DFT results

1. a free-standing (100) film of 6 cation layers cut from cubic (Fm-3m) HfO2, with 1 H2O taken up on each face per 25 Å² cell: HSE06 on r²SCAN+rVV10 geometries (remark: not checked against measurements) energy of the parent bulk crystal relative to the bulk monoclinic (P21/c) phase 237.2 meV per cation